Simulation summary

| formula | symmetry | system | method | remark | result |
|---|---|---|---|---|---|
| tetragonal ordered AlSb0.5As0.5 | P-4m2, #115 | O at an interstitial site (O_i), atomically ordered alloy | r2SCAN+rVV10 with HSE06 band edges | not converged with the cell's size; a lower state may be missing; spin-orbit coupling matters here, and is left out | transition level above valence band (0/-1) 0.41 eV; transition level below conduction band (0/-1) 0.92 eV |
| zinc-blende GaAs | F-43m | interstitial Ir, in its lowest form at each charge | HSE06 | - | transition level above valence band (0/-1) 1.05 eV; pressure coefficient of the transition level's height above the valence band (0/-1) -7 meV/GPa; pressure coefficient of the transition level's depth below the conduction band (0/-1) 124 meV/GPa |
| cubic ordered In0.25Al0.75As | P-43m, #215 | Li incorporated on the In sublattice (Li_In), atomically ordered alloy | HSE06 | not converged with the cell's size; may be too deep | transition level above valence band (0/-1) 0.25 eV; transition level below conduction band (0/-1) 1.90 eV; transition level above valence band (-1/-2) 0.56 eV; transition level below conduction band (-1/-2) 1.59 eV |
| alpha-aluminium oxide | - | O vacancy paired with Y incorporated on the Al sublattice (V_O–Y_Al), spin magnetic moments of 0 and 1 μB in charge states +2 and +1, respectively, metastable in charge state +2 | r2SCAN | this method missed its lab check | transition level above valence band (+2/+1) 2.46 eV; transition level below conduction band (+2/+1) 4.69 eV |
| ordered Hf0.5Zr0.5O2 | Pc, #7 | H at an interstitial site paired with Al incorporated on the Zr sublattice (H_i–Al_Zr), spin magnetic moments of 1 and 0 μB in charge states -1 and -2, respectively, metastable in charge state -1 | HSE06 | one charge is never the lowest (negative U) | transition level above valence band (-1/-2) 2.48 eV; transition level below conduction band (-1/-2) 3.14 eV |
| tetragonal ordered In0.5Al0.5P | P-4m2, #115 | As incorporated on the Al sublattice (As_Al) | G₀W₀@r2SCAN + r2SCAN relaxation energies | not converged with the cell's size; not checked against measurements | transition level above valence band (+2/+1) 0.77 eV; transition level above valence band (+1/0) 1.14 eV; transition level above valence band (0/-1) 2.23 eV |
| orthorhombic ordered Mg0.5Zn0.5O | Pmc21, #26 | Rh incorporated on the Zn sublattice (Rh_Zn), atomically ordered alloy | G₀W₀@r2SCAN + r2SCAN relaxation energies | less sure for a partly filled d or f shell; a charge may not be stable; an unsure finite-size correction; the host's gap may be too narrow; not converged with the cell's size; not checked against measurements | transition level above valence band (+3/+2) 0.15 eV |
| monoclinic zirconium oxide | - | O self-interstitial paired with Ti incorporated on the Zr sublattice (O_i–Ti_Zr), lowest formation energy configuration for each q | HSE06 | not checked against measurements | transition level above valence band (0/-2) 2.40 eV; pressure coefficient of the transition level's height above the valence band (0/-2) -15 meV/GPa; pressure coefficient of the transition level's depth below the conduction band (0/-2) 11 meV/GPa |
| BN | F-43m | Mn on B's site, net spin 4 μB at charge 0 and 5 μB at charge -1 | HISS | this method missed its lab check | transition level above valence band (0/-1) 3.12 eV; transition level below conduction band (0/-1) 3.54 eV |
| triclinic ordered GeSe0.75S0.25 | P-1, #2 | Pt at an interstitial site (Pt_i), atomically ordered alloy | DD-RSH-CAM | a lower state may be missing; spin-orbit coupling matters here, and is left out; less sure for a partly filled d or f shell; a charge may not be stable; this method missed its lab check | transition level above valence band (+2/0) 0.26 eV; transition level below conduction band (+2/0) 1.15 eV |
| P on Cl's site in free-standing monolayer BiOCl | - | - | r2SCAN+rVV10 + SOC | such values missed their lab check | transition level above valence band (+2/-2) 2.00 eV; transition level below conduction band (+2/-2) 0.84 eV; transition level relative to the vacuum level (+2/-2) -5.73 eV |
| monoclinic indium gallium zinc oxide | P2/m, #10 | F at an interstitial site paired with Sn incorporated on the Ga sublattice (F_i–Sn_Ga), cation-ordered cell, M = 1 μB at charge +1, M = 0 μB at charge 0 | HSE06 | - | transition level above valence band (+1/0) 0.62 eV; transition level below conduction band (+1/0) 2.40 eV |
| wurtzite AlN | P63mc | Y on Al's site next to Zr on Al's site, in its lowest form at each charge | HSE06 | not checked against measurements | transition level above valence band (+1/0) 4.33 eV; pressure coefficient of the transition level's height above the valence band (+1/0) 6 meV/GPa; pressure coefficient of the transition level's depth below the conduction band (+1/0) 38 meV/GPa |
| zircon (ZrSiO4) | - | C incorporated on the Si sublattice (C_Si) | DD-RSH-CAM | the carriers may be the host's own; a charge may not be stable | transition level above valence band (+2/+1) 1.63 eV; transition level below conduction band (+2/+1) 6.36 eV |
| Sb interstitial in amorphous SiBCN with an H content of 8% | - | ensemble mean over amorphous models, lowest-energy site in each | HSE06 on r2SCAN geometries | not checked against measurements; the glass is a bond-switching model; the guest binds to a flaw of the glass in some cells; an electronic state is unsure; charge or spin leaves the guest in some cells | transition level above valence band (+1/0) 1.13 eV |
| beta-trisilicon tetranitride | - | Ta incorporated on the Si sublattice (Ta_Si) | DD-RSH-CAM | spin-orbit coupling matters here, and is left out; less sure for a partly filled d or f shell; a charge may not be stable; the carriers may be the host's own; this method missed its lab check | transition level above valence band (-3/-4) 6.26 eV; transition level below conduction band (-3/-4) 0.61 eV |
| cubic Sc2O3 | Ia-3 | Re on Sc's site, on the 8a site with 6 O neighbours at a mean 2.12 Å | G₀W₀@r2SCAN + r2SCAN relaxation energies | spin-orbit coupling matters here, and is left out; less sure for a partly filled d or f shell; an unsure finite-size correction; the host's gap may be too narrow; not converged with the cell's size; not checked against measurements | transition level above valence band (+4/+3) 1.17 eV |
| 4H-carborundum | P63mc, #186 | Al incorporated on the Si sublattice paired with Al incorporated on the Si sublattice (Al_Si–Al_Si), at two h-type Si lattice sites, spin moment 1 μB in the -1 charge state and 0 μB in the -2 charge state | HSE06 | the pair isn't bound at some charges | transition level above valence band (-1/-2) 0.82 eV; transition level below conduction band (-1/-2) 2.32 eV |
| interstitial Au in amorphous Si3N4 | - | ensemble mean over amorphous models, lowest-energy site in each | r2SCAN+rVV10 on r2SCAN geometries | not checked against measurements; a learned potential made the glass; the guest binds to a flaw of the glass in some cells | transition level above valence band (+1/-1) 1.53 eV |
| low quartz (silicon(IV) oxide) | - | Cu at an interstitial site paired with B incorporated on the Si sublattice (Cu_i–B_Si), total magnetic moment 0 μB for q = 0 and 1 μB for q = -1 | DD-r2SCAN | one charge is never the lowest (negative U) | transition level above valence band (0/-1) 9.14 eV; transition level below conduction band (0/-1) 1.44 eV |
| α-bismuth triselenide | - | H at an interstitial site (H_i) | HSE06 + a hydrogenic model with r2SCAN's band mass | a lower state may be missing; spin-orbit coupling matters here, and is left out; this method missed its lab check | transition level above valence band (+1/0) 0.84 eV; transition level below conduction band (+1/0) 0.00 eV |
| rock-salt magnesium monoxide | - | C incorporated on the O sublattice (C_O), total magnetic moment 2 μB for q = +2 and 3 μB for q = +1 | r2SCAN | one charge is never the lowest (negative U); this method missed its lab check | transition level above valence band (+2/+1) 0.14 eV; transition level below conduction band (+2/+1) 5.56 eV |
| bixbyite indium sesquioxide | Ia-3, #206 | Re incorporated on the In sublattice (Re_In), at the In site with 6 O neighbors (average distance 2.18 Å), spin moment 2 μB in the +2 charge state and 3 μB in the +1 charge state, with the +2 charge state in a metastable structure | DD-r2SCAN | - | transition level above valence band (+2/+1) 2.11 eV; transition level below conduction band (+2/+1) 1.41 eV |
| c-elemental silicon | - | Pt at a substitutional site paired with Al at a substitutional site (Pt_Si–Al_Si), lowest formation energy configuration for each q | r2SCAN | the spin is unsure | transition level above valence band (0/-1) 0.52 eV; pressure coefficient of the transition level's height above the valence band (0/-1) -7 meV/GPa; pressure coefficient of the transition level's depth below the conduction band (0/-1) -11 meV/GPa |
| interstitial Mo in amorphous TiSi2O6 | - | ensemble mean over amorphous models, lowest-energy site in each | DD-PBE0 on r2SCAN geometries | not checked against measurements; a learned potential made the glass | transition level above valence band (+3/+2) 3.64 eV; transition level above valence band (+2/+1) 4.51 eV |
| luzonite Ga3AlAs4 | P-43m | W on Ga's site, an ordered alloy | HSE06 | spin-orbit coupling matters here, and is left out; less sure for a partly filled d or f shell; a charge may not be stable | transition level above valence band (0/-1) 1.58 eV; transition level below conduction band (0/-1) 0.10 eV |
| wurtzite beryllium monoxide | P63mc, #186 | F incorporated on the O sublattice paired with B incorporated on the Be sublattice (F_O–B_Be), lowest formation energy configuration for each q | HSE06 | not checked against measurements | transition level above valence band (+1/0) 6.17 eV; pressure coefficient of the transition level's height above the valence band (+1/0) 14 meV/GPa; pressure coefficient of the transition level's depth below the conduction band (+1/0) 36 meV/GPa |
| α-quartz GeO2 | P3121 | P on Ge's site, net spin 1 μB at charge 0 and 0 μB at charge -1 | DD-r2SCAN | one charge is never the lowest (negative U) | transition level above valence band (0/-1) 5.65 eV; transition level below conduction band (0/-1) 2.18 eV |
| C on S's site in free-standing monolayer MoS2 (2H) under 4% biaxial tension | - | - | r2SCAN+rVV10 | such values missed their lab check | transition level above valence band (0/-1) 1.10 eV; transition level below conduction band (0/-1) -0.22 eV; transition level relative to the vacuum level (0/-1) -4.80 eV |
| rutile tin(IV) oxide | P42/mnm, #136 | Hg incorporated on the Sn sublattice (Hg_Sn), lowest formation energy configuration for each q | r2SCAN | not checked against measurements | transition level above valence band (0/-1) 0.96 eV; pressure coefficient of the transition level's height above the valence band (0/-1) 18 meV/GPa; pressure coefficient of the transition level's depth below the conduction band (0/-1) 35 meV/GPa |
| orthorhombic silicon carbodiimide nitride | Aea2, #41 | Re incorporated on the Si sublattice (Re_Si) | HSE06 | spin-orbit coupling matters here, and is left out; less sure for a partly filled d or f shell; the host's gap may be too narrow | transition level above valence band (+2/+1) 0.82 eV; transition level below conduction band (+2/+1) 4.96 eV; transition level above valence band (+1/0) 2.33 eV; transition level below conduction band (+1/0) 3.45 eV; transition level above valence band (0/-1) 3.89 eV; transition level below conduction band (0/-1) 1.89 eV |
| hexagonal lanthanum(III) oxide | - | Cr incorporated on the La sublattice (Cr_La), total magnetic moment 0 μB for q = +3 and 1 μB for q = +2 | DD-r2SCAN | - | transition level above valence band (+3/+2) 1.14 eV; transition level below conduction band (+3/+2) 4.89 eV |